At the DFT (PBEsol) level, orthorhombic TiVO4 (titanium vanadium oxide) (space group Pmc2_1, #26) (+1.5% (001) biaxial strain) shows a volume per atom of 16.4 Å3/atom.